amorphous SiO2 with 4.1 F per nm², etch step (*O)2SiF2 + CF3(g) → (*O)SiF2• + *OCF3 (CF3• breaking the Si-O back bond, from the O side), at a site with one Si that starts bonded to F at 1.56, F at 1.58, O at 1.60 and O at 1.61 Å, whose 1.61 Å bond breaks, 1.45 nm² cell by HSE06-D3(BJ)//r2SCAN+rVV10 (remark: one edge is a state of the slab's back; one patch of a glass that a learned potential made; one site of one small amorphous model; the surface is metastable, as it has a lower form) -> theoretical gap between the highest occupied and lowest unoccupied levels of the thin slab before reaction, including surface states 7.63 eV, energy of the highest occupied state of the initial slab, referenced to vacuum -9.82 eV, pre-reaction lowest unoccupied energy level of the slab with respect to vacuum -2.19 eV, theoretical HOMO–LUMO gap of the thin slab at the transition state, including surface states 2.63 eV, theoretical band gap of the thin slab with adsorbed products, including surface states 3.30 eV